Computed values

At the PBE level, a (001)-oriented η-AuSn4 surface [Ccce] (6.7 Å film) (remark: doubtful) shows a density of states within about 0.2 eV of the Fermi level of 0.562 states/eV per atom.

At the PBE level, a (110)-oriented AlCoRhTi surface [P4mm] (8.5 Å film) (remark: doubtful) shows a density of states within about 0.2 eV of the Fermi level of 0.358 states/eV per atom.

At the rev-vdW-DF2 level, a (110)-oriented HfN2Ti surface [P4/mmm] (4.4 Å film) shows a density of states within about 0.2 eV of the Fermi level of 0.557 states/eV per atom.

At the RPBE level, Ge2Si4W3 [C2/m] (remark: doubtful) shows a density of states within about 0.2 eV of the Fermi level of 0.121 states/eV per atom.

According to LDA, AlMg [Fd-3m] (remark: doubtful) has a density of states within about 0.2 eV of the Fermi level of 0.489 states/eV per atom.

According to PBE+D3(BJ), a 2D form of CuO2Sn [P4mm] (2 layers) (remark: doubtful) has a density of states within about 0.2 eV of the Fermi level of 0.327 states/eV per atom.

According to PBE, a (010)-oriented Ge2Pt surface [Pnnm] (9.3 Å film) has a density of states within about 0.2 eV of the Fermi level of 0.600 states/eV per atom.

At the PBE level, a (001)-oriented NTi surface (10.6 Å film) shows a density of states within about 0.2 eV of the Fermi level of 0.440 states/eV per atom.

According to rev-vdW-DF2, a sheet of TiOBr [Pmmn] (1 layer) has a density of states within about 0.2 eV of the Fermi level of 0.533 states/eV per atom.

At the LDA level, a (110)-oriented CsCl-type AuMg surface (16.1 Å film) shows a density of states within about 0.2 eV of the Fermi level of 0.322 states/eV per atom.

According to r2SCAN, the (010) surface of ScZrGa2Ge2 [Amm2] (9.7 Å film) has a density of states within about 0.2 eV of the Fermi level of 0.418 states/eV per atom.

According to PBEsol, Ru2TaTi [Fm-3m] (remark: doubtful) has a density of states within about 0.2 eV of the Fermi level of 0.827 states/eV per atom.

At the PBEsol level, a (100) slab of CoPd (about 8 Å thick ({110} on the underlying cubic axes)) shows a density of states within about 0.2 eV of the Fermi level of 1.097 states/eV per atom, a spin polarisation near the Fermi level of -73.99 % and a largest spin moment on one atom of 2.046 μB.

According to PBE, CoNiSi4 [R-3m] has a density of states within about 0.2 eV of the Fermi level of 0.189 states/eV per atom.

According to LDA, breithauptite (NiSb) has a density of states within about 0.2 eV of the Fermi level of 0.510 states/eV per atom and a mean Fermi velocity of 6.107 10⁵ m/s.

At the PBEsol level, the (001) surface of Ti3O5 [Cmcm] (9.9 Å film) shows a density of states within about 0.2 eV of the Fermi level of 0.487 states/eV per atom and a largest spin moment on one atom of 0.000 μB.

According to r²SCAN+rVV10, a (11-20)-oriented Hf2N3Zr2 surface [R3m] (4.8 Å film) has a density of states within about 0.2 eV of the Fermi level of 0.633 states/eV per atom.

At the PBEsol level, CoFe3 [Cmmm] shows a density of states within about 0.2 eV of the Fermi level of 0.745 states/eV per atom, a mean Fermi velocity of 3.503 10⁵ m/s, a spin polarisation near the Fermi level of -17.72 % and a largest spin moment on one atom of 2.516 μB.

At the PBEsol level, a (10-10)-oriented CHf2O surface [R-3m] (3.7 Å film) shows a density of states within about 0.2 eV of the Fermi level of 0.647 states/eV per atom.

According to r2SCAN, a (10-10)-oriented CoSiTi surface [P-62m] (20.9 Å film) has a density of states within about 0.2 eV of the Fermi level of 0.797 states/eV per atom.

According to PBE, a (010)-oriented GeSiTi surface [C2/c] (8.4 Å film) has a density of states within about 0.2 eV of the Fermi level of 0.577 states/eV per atom.

At the PBE level, PtSeTe [P3m1] shows a density of states within about 0.2 eV of the Fermi level of 0.322 states/eV per atom and a mean Fermi velocity of 5.047 10⁵ m/s.

At the r2SCAN level, a (001)-oriented rock-salt CTa surface (11.2 Å film) shows a density of states within about 0.2 eV of the Fermi level of 0.310 states/eV per atom.

At the LDA level, a (100)-oriented B2V3 surface [P4/mbm] (11.5 Å film) shows a density of states within about 0.2 eV of the Fermi level of 0.644 states/eV per atom.

According to RPBE, a (10-10)-oriented N3Sc2V surface [P-3m1] (10.5 Å film) has a density of states within about 0.2 eV of the Fermi level of 0.385 states/eV per atom.

At the PBEsol level, a (100)-oriented SiTa2 surface [I4/mcm] (9.2 Å film) shows a density of states within about 0.2 eV of the Fermi level of 0.866 states/eV per atom.

According to PBE, Al4Eu [I4/mmm] (remark: doubtful) has a density of states within about 0.2 eV of the Fermi level of 0.399 states/eV per atom and a spin polarisation near the Fermi level of 31.38 %.

At the PBEsol level, WP2 [Cmc21] shows a density of states within about 0.2 eV of the Fermi level of 0.181 states/eV per atom.

According to rev-vdW-DF2, a (100)-oriented Ge2Hf3 surface [P4/mbm] (3.5 Å film) has a density of states within about 0.2 eV of the Fermi level of 1.382 states/eV per atom.

At the PBEsol level, FeSe [P6_3/mmc] shows a density of states within about 0.2 eV of the Fermi level of 1.057 states/eV per atom, a mean Fermi velocity of 2.844 10⁵ m/s, a spin polarisation near the Fermi level of -37.34 % and a largest spin moment on one atom of 1.799 μB.

According to WC, a (100)-oriented Ge2MoSi2W surface [C2/m] (12.0 Å film) has a density of states within about 0.2 eV of the Fermi level of 0.554 states/eV per atom.

According to LDA, a sheet of TiSSe [P3m1] (1 layer) has a density of states within about 0.2 eV of the Fermi level of 0.268 states/eV per atom.